DFT results

## zinc(II) oxide in P3m1, +2.4% uniaxial strain along [11-20], other dimensions held
LDA results
m_h* (harmonic average over directions): 0.472 m_e
experiment: unstrained ZnO (wurtzite, P63mc): hole mass = 0.59 m_e (single value)